DFT results

DFT-r2SCAN predicts that the recoil ejection of AlO from the surface of initially clean Al(111) with 3.6 O atoms added per nm² (outward-normal kick to the whole AlO group incl. shared ligands, 6 Al-Al, 1 Al-O and 2 O-Al bonds to the surface, Al 0.61 Å below the highest atom, 0.83 nm² cell, 0 K) has a mean aluminum-aluminum bond length to the surface before the kick of 2.84 angstrom, a pre-recoil Al–O bond distance between the kicked species and the surface of 1.82 angstrom, a mean length of its O-Al bonds to the surface before the kick of 1.83 angstrom, a d(Al-O) within the group, prior to the kick of 1.82 angstrom, a Σq_Bader of the group before the kick of -0.39 e and a Bader charge on the kicked Al atom before the kick of 1.35 e.